Crystal, Symmetry, Theory, Result
Li₄Sr₃Mg₁₃P₄, P4/nmm, DFT (r2SCAN), solar-weighted absorptance of a planar surface 26 %; localised surface plasmon Q factor (−ε1/ε2) for 532 nm light 1.42; R(532 nm) 69 %; luminous transmittance in daylight (10 nm film) 52 %; polarised reflectance contrast ΔR at 532 nm 2 points; ratio of the two largest principal plasma energies (smaller/larger) 1
Y₂Cu₂In, P4/mbm, DFT (r2SCAN), solar-weighted absorptance of a planar surface 41 %; localised surface plasmon Q factor (−ε1/ε2) for 300 nm light 0.47; R(300 nm) 51 %; luminous transmittance in daylight (10 nm film) 34 %; polarised reflectance contrast ΔR at 300 nm 1 points; ratio of the two largest principal plasma energies (smaller/larger) 0.65
CaZnGa, P6̄m2, DFT (r2SCAN), solar-weighted absorptance of a planar surface 35 %; localised surface plasmon Q factor (−ε1/ε2) for 800 nm light 0.11; R(800 nm) 71 %; luminous transmittance in daylight (10 nm film) 29 %; polarised reflectance contrast ΔR at 800 nm 35 points; ratio of the two largest principal plasma energies (smaller/larger) 0.57
Mg₅InGa, C2/m, DFT (r2SCAN), solar-weighted absorptance of a planar surface 26 %; localised surface plasmon Q factor (−ε1/ε2) for 250 nm light 3.37; R(250 nm) 82 %; luminous transmittance in daylight (10 nm film) 12 %; polarised reflectance contrast ΔR at 250 nm 1 points; ratio of the two largest principal plasma energies (smaller/larger) 0.91
Pd2B, P-3m1, DFT (r2SCAN), solar-weighted absorptance of a planar surface 38 %; localised surface plasmon Q factor (−ε1/ε2) for 633 nm light 0.00; R(633 nm) 46 %; luminous transmittance in daylight (10 nm film) 36 %
Ag₂Sb₄Te₃, P3̄m1, DFT (r2SCAN), solar-weighted absorptance of a planar surface 23 %; localised surface plasmon Q factor (−ε1/ε2) for 633 nm light 0.76; R(633 nm) 70 %; luminous transmittance in daylight (10 nm film) 20 %; polarised reflectance contrast ΔR at 633 nm 5 points; imaginary part of the interband dielectric function averaged over 800–2500 nm 59.8
Ba2Pd4Sb2Te, P-3m1, DFT (r2SCAN), solar-weighted absorptance of a planar surface 52 %; localised surface plasmon Q factor (−ε1/ε2) for 633 nm light 0.00; R(633 nm) 43 %; luminous transmittance in daylight (10 nm film) 48 %; polarised reflectance contrast ΔR at 633 nm 4 points; imaginary part of the interband dielectric function averaged over 800–2500 nm 17.2
Y₂C, Fd3̄m, r²SCAN+rVV10, solar-weighted absorptance of a planar surface 62 %; localised surface plasmon Q factor (−ε1/ε2) for 633 nm light 0.00; R(633 nm) 36 %; luminous transmittance in daylight (10 nm film) 36 %; polarised reflectance contrast ΔR at 633 nm 0 points; imaginary part of the interband dielectric function averaged over 800–2500 nm 13.0
Lu3In, Pm-3m, DFT (r2SCAN), solar-weighted absorptance of a planar surface 39 %; localised surface plasmon Q factor (−ε1/ε2) for 532 nm light 0.73; R(532 nm) 61 %; luminous transmittance in daylight (10 nm film) 32 %; polarised reflectance contrast ΔR at 532 nm 0 points
Zr₃P₂Te, R3̄m, DFT (r2SCAN), solar-weighted absorptance of a planar surface 45 %; localised surface plasmon Q factor (−ε1/ε2) for 633 nm light 0.06; R(633 nm) 55 %; polarised reflectance contrast ΔR at 633 nm 5 points; ratio of the two largest principal plasma energies (smaller/larger) 1
CuSeS, Pmn2₁, DFT (r2SCAN), solar-weighted absorptance of a planar surface 52 %; localised surface plasmon Q factor (−ε1/ε2) for 633 nm light 0.00; R(633 nm) 21 %
Li₂PtBi, F4̄3m, r²SCAN+rVV10, solar-weighted absorptance of a planar surface 45 %; ratio of the two largest principal plasma energies (smaller/larger) 1
LiPdGa₂, Fm3̄m, DFT (r2SCAN), solar-weighted absorptance of a planar surface 32 %; localised surface plasmon Q factor (−ε1/ε2) for 633 nm light 0.15; R(633 nm) 52 %; luminous transmittance in daylight (10 nm film) 24 %; polarised reflectance contrast ΔR at 633 nm 0 points; imaginary part of the interband dielectric function averaged over 800–2500 nm 18.6
TiAl₇B₄, P3̄m1, DFT (r2SCAN), solar-weighted absorptance of a planar surface 16 %; localised surface plasmon Q factor (−ε1/ε2) for 532 nm light 1.39; R(532 nm) 82 %; luminous transmittance in daylight (10 nm film) 13 %
Sc2RuHg, P4/mmm, DFT (r2SCAN), solar-weighted absorptance of a planar surface 45 %; localised surface plasmon Q factor (−ε1/ε2) for 633 nm light 0.04; R(633 nm) 50 %; luminous transmittance in daylight (10 nm film) 34 %; polarised reflectance contrast ΔR at 633 nm 0 points; ratio of the two largest principal plasma energies (smaller/larger) 0.73
CaCu₃Zn₂, Amm2, DFT (r2SCAN), solar-weighted absorptance of a planar surface 21 %; localised surface plasmon Q factor (−ε1/ε2) for 800 nm light 2.52; R(800 nm) 87 %; luminous transmittance in daylight (10 nm film) 48 %; polarised reflectance contrast ΔR at 800 nm 13 points; ratio of the two largest principal plasma energies (smaller/larger) 0.74